r²SCAN+rVV10 run on Cs2NaTlCl4 (P2/m) finished: E_f = -1.94 eV/atom
r2SCAN run on Sc6Ru5As (Immm), 99Ru Mössbauer spectrum finished: mean isomer shift δ with respect to metallic ruthenium = -0.11 mm/s
HSE06 run on PbLuCuS3 (Cmcm) finished: calculated band gap = 2.34 eV
r²SCAN+rVV10 run on Ba4GaBr3 (P2/c) finished: principal EFG component Vzz at the Ga site = 3.07 ×10²¹ V/m², asymmetry parameter of the electric field gradient at Ga = 0.27, magnitude of CQ(Ga) = 12.7 MHz, max. NQR freq. (Ga) = 6.41 MHz
r2SCAN run on Fe2Rh3Pt4 (C2/m) finished: shortest Fe–Rh bond length = 2.65 Å, shortest Rh–Pt bond length = 2.69 Å, smallest platinum–platinum separation d_min = 2.71 Å
r2SCAN run on Ta6W5Mo (Immm) finished: average Bader volume per Ta atom = 14.8 Å³, average Bader volume per W atom = 19.0 Å³, average Bader volume per Mo atom = 17.3 Å³
r2SCAN run on Rb2TeO3 (C2/m) finished: ⟨q_Bader⟩(Rb) = 0.87 e, ⟨q_Bader⟩(Te) = 2.11 e, ⟨q_Bader⟩(O) = -1.28 e
r2SCAN run on Ti8Mo2Mn (C2/m) finished: average Bader volume per Ti atom = 13.7 Å³, average Bader volume per Mo atom = 25.0 Å³, average Bader volume per Mn atom = 22.0 Å³
r2SCAN run on Zr5Zn2Sb (I4/mcm) finished: principal EFG component Vzz at the Zn site = 1.88 ×10²¹ V/m², asymmetry parameter of the electric field gradient at Zn = 0.92, magnitude of CQ(Zn) = 5.55 MHz, max. NQR freq. (Zn) = 1.49 MHz, principal EFG component Vzz at the Sb site = 4.82 ×10²¹ V/m², asymmetry parameter of the electric field gradient at Sb = 0.00
r²SCAN+rVV10 run on UO(P2O7) (C2/m) finished: E_f = -2.62 eV/atom
r2SCAN run on Ca2Rh3Sb (R-3m) finished: second-order elastic constant C11 = 189 GPa, second-order elastic constant C12 = 65.3 GPa, second-order elastic constant C13 = 85.7 GPa, second-order elastic constant C33 = 223 GPa, second-order elastic constant C44 = 40.3 GPa, second-order elastic constant C14 = 13.6 GPa
r2SCAN run on Ag5(PO4)Se (P4/nmm) finished: average Bader volume per Ag atom = 18.9 Å³, average Bader volume per P atom = 2.8 Å³, average Bader volume per O atom = 12.9 Å³, average Bader volume per Se atom = 22.9 Å³